First-principles data

DFT-PBE run on Sr2TiMoO6 (I4/m), -1.5% uniaxial strain along [100] finished: volume = 12.4 Å³/atom
PET-OMat-S+D3(BJ) (machine-learned potential) run on Mo2W2SeS7 (Cm, #8), +3% (100) biaxial strain finished: volume = 18.7 Å³/atom
SevenNet-0 (machine-learned potential) run on PdPt3GeSi3 (Pm, #6), -1.5% (100) biaxial strain finished: volume = 15.6 Å³/atom
rev-vdW-DF2 run on VTaN2 (P-6, #174) finished: volume = 10.3 Å³/atom